Calculated properties

DFT (PBEsol) predicts that HfNbSi (space group Ima2) (remark: without LO-TO splitting) has an ω<sub>max</sub>(Γ) of 385 cm-1.
EAM (force field) predicts that AgCuAl<sub>6</sub> (space group P4/mmm) (remark: without LO-TO splitting) has an ω<sub>max</sub>(Γ) of 286 cm-1.